First-principles data

| Crystal | Space group | Case | Functional | Remark | Result | measured |
|---|---|---|---|---|---|---|
| 4Hb-TaS₂ | #194 | Nb substitutional on Ta (Nb_Ta) (site 1 of 2), 1 in 12 | r²SCAN+D3(BJ) | - | ΔE_sub 0.02 eV | - |
| TaPtSe3Te | Cm | - | rVV10 | - | volume per atom 24.4 A^3/atom | - |
| Zr₂Co₃Al | #194 | Pt substitutional on Co (Pt_Co), 16.7% Pt | r²SCAN+SOC | doubtful: the average over energy may be far from the value at the Fermi level itself, and can even change the other way | average DOS within approximately ±0.4 eV of the Fermi level 0.846 states/eV per atom | - |
| Ca₅Pt₂ | #2 | Y substitutional on Ca (Y_Ca) (10-fold site), 1 in 20 | MACE-MPA-0 (machine-learned potential) | - | ΔE_sub 0.02 eV | - |
| Ac₄CoCl₅ | #71 | (100) surface, 8.0 Å film | r2SCAN | - | electron affinity χ 2.38 eV | - |
| Mg₅CuO₆ | #12 | Fe substitutional on Cu (Fe_Cu), 1 in 4 | r2SCAN | - | ΔE_sub -1.55 eV | - |
| Co₆Ni₃Cu | #38 | - | SevenNet-0 (machine-learned potential) | - | B0 164 GPa | - |
| Na₃AgAl₂B₂S₈ | #5 | - | r2SCAN | - | volume per atom 19.1 A^3/atom | - |
| Ti2Mo5 | R-3m | Pb substituting for Mo (site 2 of 3), 1 in 20 | r2SCAN | - | ΔE_sub 1.70 eV | - |
| keatite (SiO₂) | - | - | SevenNet-l3i5+D3(BJ) (machine-learned potential) | doubtful: it relaxed to a cell whose proportions differ from the given one's by over 8% | formation enthalpy -2.81 eV atom⁻¹ | SiO2 (α-quartz): formation enthalpy = -910.7 kJ/mol, or -3.146 eV/atom (298 K, assessed for consistency with phase equilibria) |
| Mg₂CrMn₃S₈ | #166 | - | MS-PBEl | - | average DOS within approximately ±0.4 eV of the Fermi level 0.603 states/eV per atom; spin polarization near the Fermi level -4.84 %; max. atomic spin moment ms 3.048 μ_B | - |
| K₂LiGaAs₂ | #64 | Zn substitutional on Ga (Zn_Ga), 1 in 4 | LDA | doubtful: it includes the strain energy of another functional's geometry | ΔE_sub 0.88 eV | - |
| TiTaMo₂Co₁₂ | #187 | - | optB86b-vdW | - | average DOS within approximately ±0.4 eV of the Fermi level 1.014 states/eV per atom | - |
| Pd₃Ni | #194 | (0001) surface, 4.4 Å film | LDA | - | E_vac − EF 5.50 eV | - |
| Cu2CdSiS4 | Pmn21 | V substituting for Si, 1 in 4 | r2SCAN | - | lattice parameter a 7.629 angstrom; b 6.463 angstrom; c lattice constant 6.259 angstrom; ⟨d⟩ from the doped site to its 4 NNs 2.240 angstrom; change in average atomic volume 0.919 % | - |
| Pd₂Cu | #139 | Ag substitutional on Cu (Ag_Cu), 1 in 9 | PET-OMat-S (machine-learned potential) | - | ΔE_sub 0.42 eV | - |